DFT results

1. hexagonal NbWS$_{2}$Se$_{2}$ (space group P$\bar{6}$m2), under an applied pressure of 0.5 GPa: rVV10 electronic DOS in a window of about ±0.2 eV centered on the Fermi energy 0.489 states/eV per atom